With r2SCAN on HSE06 geometries, we obtain for oxygen-site carbon next to hydrogen in an interstitial position in monoclinic HfO2 (charge 0, spin 1/2, on the O site with 3 Hf at a mean 2.08 Å, about C1 symmetry, nucleus: Hf with 6 O at 2.08 to 2.21 Å, 1 C at 2.18 Å and 1 H at 2.24 Å, 2.18 Å from the atom with the most spin) (remark: this charge is never the stable one; the isotropic part lacks core polarization) a ¹⁷⁷Hf Fermi contact hyperfine interaction of 19.1 MHz and a dipolar ¹⁷⁷Hf hyperfine coupling constant T (A∥ = a_iso + 2T) of 3.43 MHz.